Calculated properties

MgPbSSe (space group P-6m2), (11-20) surface, 7.9 Å film; r²SCAN; ionization potential: 5.4 eV